{"formula": "CeNi₂P₂", "sg": "I4/mmm", "case": "V_{Ce}×, supercell size: 25 atoms, reference: pure elements", "xc": "DFT-HSE06", "remark": "doubtful: it includes the strain energy of another functional's geometry", "formation energy E_f [eV]": 4.6}
{"formula": "Mg3Pt3Al2", "sg": "P63/mcm", "case": "neutral Pt interstitial, 32-atom cell, from the pure elements", "xc": "r2SCAN+rVV10", "remark": "doubtful: it includes the strain energy of another functional's geometry", "formation energy E_f [eV]": 0.0}
{"formula": "VSn₂", "case": "(0001) slab, roughly 7 Å in thickness, outermost Sn sites occupied by Al", "xc": "DFT-r2SCAN", "N(E) within ~0.2 eV of EF [states/eV per atom]": 0.703, "spin polarization near the Fermi level [%]": 20.12, "maximum spin magnetic moment on a single atom [Bohr magnetons]": 2.883}
{"formula": "InGaAl4As6", "sg": "Cm", "xc": "DD-r2SCANH", "computed Eg [eV]": 2.2}
{"formula": "La₃Bi₂Se", "sg": "P-3m1", "xc": "PET-OMat-S (machine-learned potential)", "shear modulus (VRH average) [GPa]": 26.89, "VRH-averaged elastic modulus E [GPa]": 69.00, "C11 [GPa]": 87.15, "C12 [GPa]": 29.93, "C13 [GPa]": 42.30, "C33 [GPa]": 73.58}
{"formula": "WMoSi4C6", "sg": "P3m1", "case": "neutral C vacancy (site 2 of 6), 48-atom cell", "xc": "DFT-HSE06", "N(E) within ~0.4 eV of EF [states/eV per atom]": 0.242}
{"formula": "dititanium carbide", "sg": "Fd-3m", "case": "Ba_{Ti}, with 3.12% barium", "xc": "DFT-HSE06", "N(E) within ~0.4 eV of EF [states/eV per atom]": 0.331}
{"formula": "RuNi2Al3", "sg": "P-3m1", "case": "neutral Al-on-Ru antisite, 36-atom cell, from the pure elements", "xc": "optB88-vdW", "remark": "doubtful: it includes the strain energy of another functional's geometry", "formation energy E_f [eV]": 1.4}